Relaxed structures from a DFT study of Al on Si's site near the interface of SiO2 on the polar faces of 4H-SiC

They can include metastable forms and reference structures, such as a clean host or a free molecule. Learned potentials proposed many of the starting structures, and made any amorphous part.

A periodic cell (AlC91H8O63Si119, charge +1), relaxed in r2SCAN:
282
Lattice="11.0972 0 0 -0.4268 11.089 0 -0.8096 0.6209 25.9901" pbc="T T T"
C 4.037 4.619 0.494
C 4.928 1.632 0.64
C 3.165 7.63 0.608
C 10.869 0.114 0.745
C 7.956 1.046 0.724
C 0.945 5.266 0.677
C 9.315 5.944 0.723
C 6.093 6.829 0.66
C 8.308 9.107 0.661
C 2.326 10.565 0.747
C 1.885 2.379 0.751
C 10.014 3.02 0.758
C 7.017 3.884 0.762
C 0.196 8.307 0.786
C 5.31 9.813 0.772
Si 3.621 2.893 1.232
Si 2.77 5.875 1.175
Si 6.583 2.171 1.345
Si 5.722 5.138 1.289
Si 4.885 8.081 1.323
Si 1.909 8.835 1.338
Si 7.038 10.322 1.263
Si 1.463 0.659 1.373
Si 0.588 3.552 1.385
Si 8.727 4.268 1.385
Al 7.828 7.369 1.366
Si 9.972 9.521 1.37
Si 4.04 11.041 1.356
Si 9.63 1.342 1.487
Si -0.209 6.649 1.459
C 2.749 5.842 3.116
C 6.597 2.145 3.228
C 3.621 2.894 3.157
C 8.738 4.351 3.248
C 5.731 5.106 3.19
C 4.885 8.067 3.209
C 1.911 8.805 3.224
C 7.04 10.305 3.187
C 4.04 11.031 3.235
C 1.473 0.667 3.252
C 9.605 1.382 3.32
C 0.618 3.607 3.252
C -0.218 6.572 3.283
C 7.896 7.305 3.311
C 10.006 9.519 3.253
Si 5.311 3.384 3.842
Si 2.344 4.121 3.818
Si 4.457 6.339 3.824
Si 6.602 8.563 3.846
Si 6.175 0.422 3.862
Si 3.189 1.174 3.856
Si 0.212 1.889 3.919
Si 8.3 2.625 3.889
Si 10.444 4.839 3.889
Si 7.441 5.595 3.868
Si 1.507 7.078 3.857
Si 9.576 7.812 3.913
Si 3.615 9.305 3.865
Si 0.622 10.027 3.88
Si 8.729 10.746 3.9
C 5.316 3.375 5.74
C 2.345 4.122 5.728
C 4.457 6.338 5.726
C 1.498 7.071 5.745
C 6.591 8.564 5.744
C 6.174 0.413 5.752
C 3.188 1.169 5.756
C 0.205 1.895 5.79
C 8.302 2.627 5.766
C 10.445 4.848 5.765
C 7.444 5.581 5.757
C 9.599 7.807 5.787
C 3.612 9.3 5.757
C 0.627 10.028 5.773
C 8.729 10.75 5.779
Si 1.486 0.666 6.407
Si 9.584 1.391 6.391
Si 6.59 2.133 6.381
Si 3.616 2.888 6.388
Si 0.642 3.626 6.384
Si 8.73 4.355 6.382
Si 5.733 5.103 6.369
Si 2.767 5.839 6.386
Si -0.21 6.575 6.383
Si 7.87 7.32 6.369
Si 4.888 8.063 6.379
Si 1.912 8.796 6.395
Si 10.019 9.531 6.411
Si 7.02 10.275 6.403
Si 4.041 11.023 6.394
C 5.728 5.109 8.249
C 7.866 7.33 8.243
C 1.483 0.67 8.294
C 9.581 1.391 8.261
C 6.585 2.126 8.262
C 3.617 2.885 8.286
C 0.648 3.627 8.261
C 8.736 4.354 8.255
C 2.762 5.84 8.281
C -0.207 6.579 8.255
C 4.889 8.062 8.27
C 1.911 8.795 8.282
C 10.016 9.536 8.29
C 7.019 10.279 8.291
C 4.038 11.019 8.288
Si 6.997 3.856 8.848
Si 9.167 6.112 8.839
Si 7.879 0.917 8.925
Si 4.887 1.65 8.947
Si 1.914 2.4 8.932
Si 10.044 3.105 8.862
Si 4.037 4.606 8.927
Si 1.058 5.344 8.922
Si 6.168 6.829 8.899
Si 3.192 7.563 8.926
Si 0.202 8.299 8.913
Si 8.301 9.044 8.915
Si 5.313 9.782 8.93
Si 2.335 10.521 8.924
Si -0.659 11.266 8.919
C 10.055 3.094 10.722
C 6.987 3.848 10.697
C 9.165 6.119 10.685
C 7.881 0.922 10.833
C 1.911 2.409 10.836
C 4.04 4.609 10.832
C 1.055 5.342 10.829
C 6.169 6.829 10.794
C 3.195 7.567 10.829
C 0.196 8.295 10.8
C 8.299 9.044 10.807
C 5.312 9.783 10.832
C 2.33 10.524 10.809
C -0.665 11.275 10.808
C 4.883 1.65 10.873
Si 8.733 4.356 11.119
Si 1.475 0.676 11.423
Si 5.773 5.093 11.405
Si -0.255 6.561 11.415
Si 7.884 7.3 11.406
Si 1.899 8.8 11.433
Si 10.016 9.543 11.413
Si 9.589 1.426 11.469
Si 6.608 2.164 11.465
Si 3.603 2.902 11.513
Si 0.607 3.622 11.472
Si 2.766 5.844 11.471
Si 4.904 8.06 11.478
Si 7.022 10.279 11.454
Si 4.024 10.998 11.491
C 8.742 4.337 12.842
C 1.479 0.677 13.277
C 5.818 5.079 13.284
C -0.283 6.534 13.315
C 7.903 7.27 13.301
C 1.88 8.796 13.305
C 10.019 9.558 13.28
C 7.023 10.279 13.34
C 9.587 1.452 13.443
C 6.622 2.175 13.396
C 0.568 3.626 13.422
C 2.786 5.859 13.374
C 4.921 8.054 13.418
C 4.021 10.979 13.409
C 3.586 2.92 13.473
Si 7.638 5.438 13.819
Si 8.357 2.879 13.902
Si 10.197 4.793 13.872
Si 4.556 6.299 13.941
Si 1.423 7.074 13.915
Si 9.598 7.816 13.87
Si 0.62 10.046 13.903
Si 8.731 10.779 13.947
Si 6.17 0.426 13.978
Si 3.166 1.147 13.976
Si 0.228 1.874 14.008
Si 5.349 3.412 13.98
Si 6.663 8.527 13.983
Si 3.557 9.216 14.047
Si 2.248 4.195 14.06
C 8.72 4.407 15.167
H 1.261 7.15 15.361
O 9.538 7.953 15.501
O 0.673 10.215 15.548
O 6.052 0.425 15.591
O 2.961 1.029 15.606
O 5.512 3.624 15.611
O 4.791 6.163 15.57
O 6.989 8.569 15.615
O 8.735 10.526 15.579
O 0.431 1.663 15.667
O 1.991 4.479 15.675
O 3.325 8.941 15.662
Si 1.534 0.549 16.235
Si 8.486 9.016 16.151
H 8.7 4.447 16.253
Si 5.184 4.913 16.54
H 10.406 1.756 17.11
Si 2.395 5.131 17.114
O 2.438 6.747 17.109
Si 3.076 8.243 17.123
Si 6.22 0.748 17.152
O 7.452 1.782 17.304
O 3.876 4.565 17.425
O 4.887 1.466 17.745
O 6.273 5.283 17.669
O 8.751 8.974 17.72
O 4.54 8.175 17.791
O 1.223 11.513 17.835
O 6.074 10.408 17.878
O 10.016 1.536 17.969
O 2.086 9.108 18.071
O 1.494 4.577 18.341
Si 8.6 2.159 18.378
O 8.717 3.782 18.507
Si 5.571 9.065 18.642
O 8.946 6.49 18.694
Si 8.383 7.992 18.946
Si 1.47 10.328 18.94
Si 4.557 2.217 19.147
O 6.772 8.066 19.055
O 2.991 2.594 19.283
Si 5.88 5.043 19.265
O 5.485 3.487 19.429
Si 8.698 5.083 19.473
O 0.049 10.019 19.636
Si 1.881 3.692 19.656
H 4.831 5.939 19.74
O 8.14 1.466 19.77
O 4.836 9.547 19.985
O 7.23 5.234 20.142
O 0.528 2.989 20.21
O 2.488 10.671 20.174
O 4.968 1.157 20.288
O 9.038 8.588 20.288
O 9.803 4.876 20.63
Si 4.042 10.764 20.663
Si 10.078 9.707 20.803
O 2.435 4.637 20.887
Si 8.653 1.178 21.267
Si -0.527 3.607 21.284
O 9.243 11 21.301
O 9.505 2.489 21.726
O 1.076 6.714 21.734
O -0.23 9.047 22.064
O 7.338 0.942 22.206
Si 1.648 5.252 22.163
O 4.492 10.674 22.22
O 0.384 4.247 22.497
Si 0.216 7.66 22.721
Si 5.61 11.516 23.047
O 9.984 6.79 23.156
O 2.505 5.505 23.518
O 5.225 1.555 23.849
O 1.141 7.93 24.031
O 8.847 4.427 24.066
O 4.114 3.698 24.216
O 3.941 8.186 24.228
O 9.768 2.009 24.296
O 5.074 5.983 24.284
O 6.715 8.21 24.321
O 2.405 10.125 24.328
O 8.722 10.361 24.29
O 6.15 10.612 24.261
O 0.011 11.22 24.322
O 2.614 1.594 24.361
Si 9.624 5.826 24.373
Si 3.675 5.173 24.589
Si 4.074 2.202 24.742
Si 2.453 8.566 24.738
Si 5.312 7.505 24.808
Si 7.324 9.68 24.824
Si 1.508 11.321 24.891
Si 9.641 11.602 24.863
Si 8.798 3.086 25.022
O 7.441 2.125 25.317
O -0.097 5.722 25.283
O 8.625 6.703 25.354
H 0.993 3.012 25.645
H 6.242 4.485 25.657
H -0.634 8.866 25.682
H 4.472 10.446 25.669

A periodic cell (AlC91H8O63Si119, charge +1), relaxed in r2SCAN:
282
Lattice="11.0972 0 0 -0.4268 11.089 0 -0.8096 0.6209 25.9901" pbc="T T T"
C 9.902 6.04 0.15
C 4.05 4.602 0.487
C 4.921 1.613 0.649
C 3.195 7.64 0.617
C 7.966 1.033 0.741
C 1.056 5.232 0.658
O 8.712 5.744 0.673
C 6.07 6.81 0.677
C 8.345 9.065 0.672
C 2.361 10.594 0.75
C 10.877 0.135 0.75
C 1.884 2.375 0.755
C 10 3.055 0.791
C 6.95 3.812 0.789
C 0.296 8.423 0.76
C 5.337 9.804 0.782
Si 3.622 2.88 1.236
Si 2.831 5.871 1.189
Si 5.707 5.113 1.305
Si 0.011 6.73 1.336
Si 4.897 8.073 1.337
Si 1.981 8.88 1.345
Si 7.07 10.298 1.273
Si 1.481 0.663 1.381
Si 6.558 2.112 1.368
Si 0.612 3.555 1.393
Si 8.617 4.117 1.428
Al 7.769 7.348 1.376
Si 10.005 9.532 1.375
Si 4.064 11.034 1.367
Si 9.64 1.341 1.502
C 2.772 5.841 3.119
C 6.6 2.128 3.246
C 3.629 2.889 3.159
C 0.631 3.606 3.25
C 8.731 4.345 3.239
C 5.733 5.097 3.2
C -0.217 6.571 3.172
C 4.9 8.064 3.221
C 1.934 8.81 3.224
C 10.023 9.52 3.249
C 7.056 10.296 3.193
C 4.054 11.025 3.243
C 1.484 0.665 3.256
C 9.615 1.378 3.329
C 7.9 7.296 3.302
Si 2.358 4.118 3.822
Si 10.455 4.843 3.849
Si 4.471 6.339 3.838
Si 1.519 7.077 3.831
Si 6.187 0.406 3.877
Si 3.201 1.168 3.863
Si 0.224 1.886 3.924
Si 8.303 2.604 3.904
Si 5.317 3.374 3.854
Si 7.438 5.594 3.873
Si 9.589 7.804 3.874
Si 6.618 8.554 3.856
Si 3.634 9.3 3.879
Si 0.638 10.025 3.883
Si 8.742 10.737 3.906
C 5.322 3.371 5.747
C 2.354 4.12 5.726
C 10.45 4.854 5.732
C 4.466 6.337 5.733
C 1.498 7.066 5.723
C 6.601 8.56 5.749
C 6.184 0.406 5.761
C 3.197 1.165 5.76
C 0.213 1.894 5.79
C 8.309 2.624 5.771
C 7.449 5.578 5.754
C 9.611 7.8 5.757
C 3.622 9.296 5.765
C 0.636 10.026 5.77
C 8.739 10.746 5.78
Si 1.495 0.664 6.409
Si 9.593 1.386 6.395
Si 6.594 2.128 6.388
Si 3.623 2.885 6.393
Si 0.648 3.629 6.375
Si 8.739 4.356 6.375
Si 5.739 5.1 6.375
Si 2.772 5.838 6.382
Si -0.206 6.574 6.37
Si 7.882 7.318 6.363
Si 4.898 8.061 6.386
Si 1.919 8.793 6.39
Si 10.028 9.523 6.404
Si 7.029 10.269 6.411
Si 4.049 11.019 6.402
C 8.745 4.353 8.247
C -0.201 6.576 8.242
C 7.876 7.328 8.238
C 1.488 0.667 8.292
C 9.587 1.388 8.261
C 6.592 2.123 8.265
C 3.622 2.883 8.287
C 0.651 3.628 8.251
C 5.736 5.107 8.25
C 2.767 5.839 8.276
C 4.897 8.06 8.274
C 1.916 8.79 8.277
C 10.022 9.53 8.283
C 7.026 10.276 8.295
C 4.045 11.017 8.292
Si 7.003 3.855 8.847
Si 9.174 6.11 8.835
Si 7.884 0.914 8.928
Si 4.891 1.649 8.949
Si 1.917 2.399 8.929
Si 10.049 3.103 8.858
Si 4.042 4.606 8.926
Si 1.062 5.343 8.917
Si 6.176 6.828 8.899
Si 3.198 7.562 8.925
Si 0.207 8.296 8.908
Si 8.308 9.041 8.914
Si 5.319 9.78 8.934
Si 2.34 10.519 8.923
Si -0.654 11.261 8.917
C 10.059 3.093 10.717
C 6.993 3.847 10.695
C 9.171 6.117 10.682
C 7.886 0.92 10.834
C 1.914 2.408 10.833
C 4.045 4.608 10.83
C 1.059 5.341 10.824
C 6.175 6.828 10.794
C 3.2 7.565 10.828
C 0.201 8.292 10.796
C 8.304 9.042 10.806
C 5.317 9.782 10.835
C 2.334 10.521 10.808
C -0.661 11.271 10.805
C 4.887 1.649 10.874
Si 8.74 4.353 11.117
Si 1.479 0.673 11.42
Si 5.779 5.091 11.403
Si -0.25 6.559 11.411
Si 7.89 7.297 11.405
Si 1.903 8.797 11.43
Si 10.021 9.54 11.41
Si 9.594 1.424 11.465
Si 6.613 2.162 11.464
Si 3.607 2.9 11.51
Si 0.61 3.62 11.467
Si 2.771 5.842 11.466
Si 4.909 8.058 11.477
Si 7.028 10.277 11.455
Si 4.028 10.996 11.491
C 8.744 4.338 12.84
C 1.481 0.676 13.275
C 5.82 5.079 13.284
C -0.28 6.533 13.312
C 7.906 7.27 13.301
C 1.883 8.795 13.303
C 10.021 9.557 13.278
C 7.025 10.279 13.343
C 9.589 1.451 13.44
C 6.624 2.176 13.395
C 0.57 3.624 13.417
C 2.787 5.857 13.37
C 4.924 8.053 13.419
C 4.023 10.979 13.411
C 3.587 2.919 13.471
Si 7.641 5.436 13.817
Si 8.36 2.877 13.898
Si 10.201 4.791 13.868
Si 4.557 6.297 13.938
Si 1.426 7.072 13.911
Si 9.601 7.815 13.868
Si 0.623 10.044 13.899
Si 8.735 10.777 13.946
Si 6.172 0.428 13.978
Si 3.167 1.146 13.975
Si 0.229 1.873 14.003
Si 5.351 3.411 13.977
Si 6.667 8.526 13.983
Si 3.56 9.215 14.045
Si 2.25 4.194 14.053
C 8.725 4.404 15.166
H 1.265 7.148 15.357
O 9.542 7.951 15.5
O 0.673 10.213 15.545
O 6.05 0.442 15.594
O 2.958 1.029 15.607
O 5.509 3.622 15.61
O 4.784 6.159 15.57
O 6.992 8.568 15.616
O 8.74 10.525 15.579
O 0.427 1.662 15.665
O 1.989 4.48 15.668
O 3.325 8.94 15.662
Si 1.529 0.549 16.231
Si 8.491 9.014 16.151
H 8.705 4.446 16.252
Si 5.176 4.909 16.538
H 10.384 1.747 17.106
Si 2.388 5.129 17.107
O 2.437 6.745 17.112
Si 3.071 8.243 17.121
Si 6.203 0.763 17.155
O 7.428 1.803 17.325
O 3.867 4.56 17.424
O 6.263 5.28 17.671
O 8.755 8.971 17.721
O 4.865 1.475 17.751
O 4.533 8.182 17.797
O 1.209 11.51 17.834
O 6.062 10.422 17.88
O 9.996 1.535 17.967
O 2.076 9.105 18.069
O 1.475 4.576 18.326
Si 8.588 2.164 18.391
O 8.715 3.784 18.54
Si 5.566 9.076 18.642
O 8.939 6.493 18.718
Si 1.461 10.325 18.937
Si 8.38 8 18.953
O 6.77 8.081 19.057
Si 4.533 2.229 19.152
O 2.966 2.605 19.302
Si 5.861 5.051 19.265
O 5.459 3.498 19.439
Si 8.679 5.091 19.499
Si 1.849 3.705 19.653
H 4.812 5.953 19.732
O 0.049 10.014 19.653
O 8.134 1.463 19.783
O 4.837 9.559 19.989
O 0.493 3.007 20.213
O 7.205 5.244 20.151
O 2.481 10.673 20.169
O 4.951 1.17 20.293
O 9.032 8.596 20.299
O 9.77 4.889 20.675
Si 4.033 10.772 20.659
Si 10.075 9.709 20.819
O 2.384 4.67 20.876
Si 8.644 1.175 21.279
Si -0.552 3.613 21.304
O 9.244 11.007 21.316
O 9.481 2.492 21.75
O 0.984 6.697 21.799
O -0.25 9.059 22.098
O 7.332 0.924 22.222
Si 1.62 5.249 22.181
O 4.47 10.68 22.22
O 0.368 4.232 22.524
Si 0.201 7.695 22.795
Si 5.61 11.475 23.057
O 9.963 6.914 23.386
O 2.551 5.491 23.487
O 5.255 1.492 23.919
O 1.201 7.962 24.044
O 4.172 3.684 24.226
O 8.85 4.532 24.186
O 4.007 8.22 24.238
O 6.156 10.5 24.218
O 9.787 2.067 24.32
O 5.094 5.979 24.294
O 2.439 10.151 24.343
O 8.734 10.4 24.306
O 0.025 11.257 24.333
O 2.627 1.617 24.353
O 6.827 8.118 24.406
Si 3.697 5.156 24.58
Si 9.777 5.835 24.558
Si 4.094 2.191 24.758
Si 5.348 7.49 24.833
Si 2.512 8.592 24.752
Si 7.366 9.653 24.833
Si 1.528 11.345 24.895
Si 9.654 11.646 24.872
Si 8.797 3.122 25.052
O 0.176 5.591 25.222
O 7.46 2.133 25.33
H 1 3.006 25.65
H 6.201 4.419 25.687
H -0.537 9.032 25.655
H 4.497 10.438 25.679

A periodic cell (AlC91H8O63Si119, charge +1), relaxed in r2SCAN:
282
Lattice="11.0972 0 0 -0.4268 11.089 0 -0.8096 0.6209 25.9901" pbc="T T T"
C 9.33 5.441 0.131
C 4.061 4.611 0.492
C 4.936 1.619 0.64
C 3.198 7.623 0.625
C 10.904 0.109 0.733
C 7.973 1.034 0.74
C 1.912 2.382 0.746
C 10.065 2.954 0.732
C 6.978 3.834 0.73
C 0.964 5.287 0.71
O 9.403 6.649 0.678
C 6.127 6.816 0.677
C 8.326 9.154 0.666
C 2.364 10.576 0.747
C 0.271 8.374 0.791
C 5.335 9.805 0.78
Si 3.642 2.887 1.234
Si 2.794 5.85 1.176
Si 6.58 2.133 1.349
Si 8.705 4.102 1.298
Si 5.735 5.123 1.29
Si 4.907 8.067 1.331
Si 7.054 10.33 1.282
Si 1.497 0.664 1.37
Si 0.627 3.551 1.382
Si -0.03 6.713 1.431
Al 7.796 7.459 1.396
Si 1.976 8.858 1.352
Si 10.008 9.534 1.378
Si 4.068 11.034 1.364
Si 9.661 1.3 1.488
C 2.774 5.841 3.119
C 1.495 0.668 3.248
C 6.612 2.143 3.226
C 3.641 2.894 3.156
C 0.639 3.602 3.244
C 8.76 4.369 3.159
C 5.749 5.104 3.184
C -0.204 6.585 3.237
C 4.908 8.068 3.217
C 1.941 8.812 3.231
C 7.055 10.308 3.199
C 4.061 11.033 3.24
C 9.627 1.38 3.315
C 7.908 7.322 3.312
C 10.028 9.528 3.254
Si 5.329 3.384 3.842
Si 2.365 4.12 3.819
Si 10.466 4.842 3.847
Si 7.458 5.603 3.837
Si 4.478 6.34 3.827
Si 6.194 0.421 3.872
Si 3.21 1.175 3.858
Si 0.234 1.888 3.917
Si 8.32 2.626 3.864
Si 1.536 7.08 3.851
Si 9.594 7.818 3.899
Si 6.618 8.566 3.864
Si 3.642 9.305 3.876
Si 0.646 10.03 3.883
Si 8.745 10.746 3.907
C 8.32 2.637 5.744
C 5.33 3.378 5.737
C 2.36 4.124 5.724
C 10.456 4.854 5.73
C 7.463 5.582 5.732
C 4.475 6.341 5.726
C 1.511 7.072 5.736
C 6.19 0.417 5.756
C 3.204 1.171 5.756
C 0.22 1.897 5.784
C 9.617 7.811 5.773
C 6.605 8.568 5.753
C 3.63 9.303 5.763
C 0.643 10.032 5.771
C 8.744 10.754 5.78
Si 1.502 0.67 6.407
Si 9.598 1.397 6.384
Si 6.605 2.14 6.376
Si 3.631 2.891 6.388
Si 0.655 3.631 6.372
Si 8.746 4.362 6.367
Si 5.752 5.107 6.362
Si 2.783 5.841 6.382
Si -0.198 6.578 6.371
Si 7.886 7.323 6.36
Si 4.904 8.066 6.384
Si 1.927 8.8 6.393
Si 10.034 9.533 6.408
Si 7.033 10.278 6.409
Si 4.057 11.026 6.399
C 0.657 3.632 8.249
C 8.75 4.358 8.241
C 5.744 5.113 8.242
C -0.195 6.58 8.243
C 7.88 7.331 8.235
C 1.494 0.673 8.291
C 9.591 1.395 8.254
C 6.6 2.13 8.256
C 3.629 2.888 8.283
C 2.775 5.843 8.277
C 4.901 8.064 8.272
C 1.922 8.797 8.278
C 10.027 9.538 8.285
C 7.031 10.283 8.293
C 4.051 11.023 8.289
Si 7.01 3.861 8.842
Si 9.178 6.114 8.832
Si 7.89 0.921 8.923
Si 4.899 1.655 8.944
Si 1.924 2.404 8.927
Si 10.054 3.109 8.854
Si 4.05 4.61 8.923
Si 1.068 5.347 8.915
Si 6.181 6.832 8.896
Si 3.204 7.566 8.925
Si 0.213 8.301 8.907
Si 8.312 9.046 8.911
Si 5.324 9.785 8.932
Si 2.346 10.525 8.922
Si -0.65 11.269 8.914
C 10.062 3.098 10.714
C 6.997 3.851 10.691
C 9.174 6.121 10.679
C 7.889 0.925 10.831
C 1.918 2.412 10.831
C 4.05 4.611 10.828
C 1.063 5.344 10.822
C 6.178 6.832 10.792
C 3.203 7.569 10.827
C 0.204 8.296 10.795
C 8.306 9.046 10.803
C 5.32 9.786 10.833
C 2.337 10.526 10.807
C -0.658 11.277 10.803
C 4.892 1.653 10.871
Si 8.743 4.357 11.115
Si 1.482 0.678 11.42
Si 5.782 5.095 11.402
Si -0.247 6.563 11.409
Si 7.893 7.301 11.402
Si 1.906 8.801 11.429
Si 10.023 9.545 11.407
Si 9.597 1.429 11.463
Si 6.617 2.167 11.462
Si 3.611 2.903 11.51
Si 0.614 3.624 11.466
Si 2.775 5.845 11.466
Si 4.912 8.062 11.477
Si 7.03 10.282 11.454
Si 4.031 11.001 11.49
C 8.747 4.34 12.838
C 1.483 0.679 13.276
C 5.823 5.082 13.283
C -0.278 6.536 13.309
C 7.908 7.273 13.298
C 1.884 8.798 13.302
C 10.022 9.56 13.275
C 7.027 10.283 13.342
C 9.591 1.454 13.439
C 6.627 2.179 13.394
C 0.572 3.627 13.416
C 2.79 5.86 13.37
C 4.926 8.056 13.419
C 4.024 10.982 13.41
C 3.589 2.921 13.473
Si 7.644 5.44 13.815
Si 8.362 2.881 13.897
Si 10.203 4.795 13.867
Si 4.56 6.3 13.939
Si 1.427 7.075 13.909
Si 9.603 7.818 13.865
Si 0.623 10.046 13.898
Si 8.736 10.78 13.945
Si 6.171 0.431 13.977
Si 3.167 1.147 13.98
Si 0.231 1.876 14.005
Si 5.354 3.414 13.977
Si 6.668 8.529 13.981
Si 3.56 9.218 14.046
Si 2.252 4.196 14.054
C 8.727 4.408 15.164
H 1.264 7.15 15.355
O 9.545 7.953 15.496
O 0.669 10.212 15.544
O 6.039 0.446 15.592
O 2.953 1.025 15.613
O 5.511 3.625 15.61
O 4.788 6.162 15.57
O 6.994 8.57 15.615
O 8.741 10.526 15.578
O 0.426 1.662 15.666
O 1.989 4.479 15.669
O 3.321 8.945 15.662
Si 8.493 9.015 16.149
Si 1.522 0.545 16.237
H 8.708 4.45 16.25
Si 5.178 4.911 16.539
H 10.38 1.753 17.104
Si 2.389 5.13 17.108
O 2.435 6.746 17.105
Si 3.063 8.245 17.12
Si 6.193 0.767 17.154
O 7.421 1.805 17.315
O 3.868 4.561 17.424
O 6.263 5.282 17.673
O 8.758 8.965 17.719
O 4.857 1.481 17.756
O 4.523 8.186 17.799
O 1.188 11.496 17.842
O 6.053 10.424 17.873
O 9.989 1.529 17.961
O 2.062 9.097 18.07
O 1.478 4.586 18.333
Si 8.579 2.153 18.387
O 8.706 3.772 18.555
Si 5.563 9.078 18.638
O 8.936 6.481 18.709
Si 8.375 7.987 18.944
Si 1.448 10.312 18.948
O 6.764 8.075 19.041
Si 4.532 2.235 19.159
O 2.97 2.628 19.322
Si 5.862 5.052 19.268
O 5.469 3.498 19.442
Si 8.678 5.084 19.504
Si 1.843 3.721 19.666
H 4.809 5.95 19.733
O 0.055 9.984 19.696
O 8.119 1.427 19.765
O 4.843 9.56 19.99
O 0.49 3.005 20.207
O 7.205 5.25 20.156
O 2.481 10.67 20.164
O 4.947 1.17 20.295
O 9.017 8.574 20.296
O 9.769 4.883 20.682
Si 4.03 10.771 20.657
Si 10.056 9.678 20.842
O 2.346 4.698 20.897
Si 8.63 1.153 21.263
Si -0.562 3.594 21.301
O 9.226 10.984 21.317
O 9.465 2.473 21.716
O 0.871 6.659 21.876
O -0.327 9.015 22.148
O 7.319 0.918 22.21
Si 1.572 5.234 22.218
O 4.456 10.676 22.22
O 0.351 4.178 22.542
Si 0.095 7.657 22.877
Si 5.601 11.472 23.049
O 2.508 5.493 23.52
O 9.83 6.904 23.48
O 5.255 1.499 23.907
O 8.838 4.36 24.054
O 1.133 7.944 24.098
O 4.132 3.678 24.207
O 3.976 8.171 24.245
O 6.154 10.496 24.203
O 2.63 1.584 24.35
O 9.785 1.945 24.252
O 5.089 5.963 24.292
O 2.452 10.114 24.34
O 8.753 10.314 24.298
O 0.046 11.175 24.326
O 6.815 8.114 24.401
Si 3.682 5.153 24.586
Si 9.598 5.723 24.552
Si 4.087 2.186 24.747
Si 5.342 7.477 24.83
Si 2.483 8.557 24.76
Si 7.353 9.647 24.833
Si 1.543 11.307 24.892
Si 9.675 11.559 24.856
Si 8.821 3.006 24.997
O 7.466 2.068 25.322
O -0.018 5.606 25.272
H 1.026 3.01 25.641
H 6.163 4.418 25.627
H -0.548 8.933 25.687
H 4.502 10.442 25.677
